When CSi (100) (No. 12) (slab thickness = 10.0 Å) is calculated with PBEsol, the surface formation energy is 1.4 J/m^2. In experiments on CSi (hexagonal, P63mc), the mean surface energy is 3 J/m². We ran PET-OMAD-S (machine-learned potential) on the (11-20) surface of Sn2SeTe (R-3m) (6.5 Å film) and found that its surface formation energy is 0.5 J/m^2.